Cu₄Mo₅O₁₇ (P-1, no. 2) by DFT (r2SCAN) => ΔE_hull 1 meV/atom, E_coh per atom 5.26 eV per atom, crystal density 5.35 g cm⁻³
InO₆WY (P4₂nm, no. 102) by DFT (r2SCAN) => frequency of the strongest IR mode 329 cm-1, integrated molar absorption coefficient of the strongest IR band 3031 km/mol, total infrared absorption intensity 12119 km/mol, maximum polar-mode LO frequency ω_LO 834 cm-1